ordered Ge0.4Si0.6 (space group Cm), neutral V_Ge (next to 4 Si), Si-rich environment, 30 atoms per supercell by rSCAN (remark: doubtful: it includes the strain energy of another functional's geometry) → formation enthalpy 4.18 eV
niobium diselenide, neutral V_Nb in a sheet, Se-rich environment, 36 atoms per supercell by DFT-PBEsol (remark: doubtful: it includes the strain energy of another functional's geometry) → formation enthalpy 2.39 eV
rock-salt lead sulfide, neutral S_i, S-rich environment, 32 atoms per supercell by DFT-PBEsol → formation enthalpy 1.86 eV
C15 NbCr2 (space group Fd-3m), neutral V_Nb, Cr-rich environment, 24 atoms per supercell by DFT-r2SCAN (remark: doubtful: it includes the strain energy of another functional's geometry) → formation enthalpy 4.57 eV
Al2PAs (space group P-4m2), neutral As-on-Al antisite, 32-atom cell, from the pure elements by PBE+D3(BJ) → formation enthalpy 2.44 eV
In5Al2P7 (space group R3m), neutral Cu_i, 42 atoms per supercell, pure elements as reference by DFT-PBEsol → formation enthalpy 1.58 eV
CoPt3Si4 (space group Pm), neutral Si_i, 32 atoms per supercell, pure elements as reference by DFT-PBE → formation enthalpy 3.11 eV
ordered SnS1.5Se0.5, neutral V_Se in a sheet, 36 atoms per supercell, pure elements as reference by DFT-PBE (remark: doubtful: it includes the strain energy of another functional's geometry) → formation enthalpy 1.26 eV
copper indium diselenide (space group P-4m2), neutral He_i, 32 atoms per supercell, pure elements as reference by DFT-PBEsol → formation enthalpy 0.64 eV
Mo6PtAl (space group Pm-3), neutral Pt_Al, 32 atoms per supercell, pure elements as reference by LAK (remark: doubtful: it includes the strain energy of another functional's geometry) → formation enthalpy 1.04 eV
MgCdZn4O6 (space group P3m1), neutral V_Zn (site 1 of 4), 36 atoms per supercell, pure elements as reference by PBEsol+D3 (remark: doubtful: it includes the strain energy of another functional's geometry) → formation enthalpy 5.97 eV
Cd5Zn2SSe6 (space group R3m), neutral V_Cd (site 5 of 5), 42 atoms per supercell, pure elements as reference by r2SCAN+D3(BJ)-ATM (remark: doubtful: it includes the strain energy of another functional's geometry) → formation enthalpy 3.79 eV
Pt2Al3 (space group P-3m1), neutral Al vacancy (6-fold site), 30-atom cell, Al-rich by DFT-PBE → formation enthalpy 2.15 eV
PtTe (space group R-3m), neutral Te interstitial, under +1% of biaxial strain in the (0001) plane, 28-atom cell, Te-rich by DFT-PBEsol (remark: doubtful) → formation enthalpy 1.10 eV
rhombohedral antimony (space group R-3m), neutral B_i, 32 atoms per supercell, pure elements as reference by PET-OMat-S (machine-learned potential) → formation enthalpy 2.81 eV
rock-salt aluminum arsenide (space group Fm-3m), neutral As_Al, Al-rich environment, 54 atoms per supercell by PET-OMAD-S (machine-learned potential) → formation enthalpy 1.33 eV
zinc-blende ZnO, neutral V_Zn, O-rich environment, 32 atoms per supercell by DFT-PBEsol → formation enthalpy 2.47 eV
CaCdZn4Ge2 (space group R-3m), neutral Ge vacancy, 32-atom cell, from the pure elements by DFT-PBE (remark: doubtful) → formation enthalpy 0.64 eV
ordered BaI0.25Cl1.75 (space group Pm), neutral V_Cl (site 6 of 7), 24 atoms per supercell, pure elements as reference by DFT (LDA) → formation enthalpy 4.56 eV
Ge2SeTe (space group Cm), neutral Te-on-Se antisite (site 2 of 3), 36-atom cell, from the pure elements by DFT (LDA) (remark: doubtful: it includes the strain energy of another functional's geometry) → formation enthalpy 0.24 eV
silver (space group Fm-3m), neutral C_i, 27 atoms per supercell, pure elements as reference by DFT-PBEsol (remark: doubtful) → formation enthalpy 4.00 eV
vanadium (space group Im-3m), neutral H_i, 32 atoms per supercell, pure elements as reference by DFT-PBE → formation enthalpy -0.36 eV
alpha-beryllium bromide, neutral V_Br, Be-rich environment, 30 atoms per supercell by rev-vdW-DF2 → formation enthalpy 2.06 eV
ε-cobalt monosilicide, neutral V_Si, Co-rich environment, 32 atoms per supercell by DFT-PBE (remark: doubtful: it includes the strain energy of another functional's geometry) → formation enthalpy 1.26 eV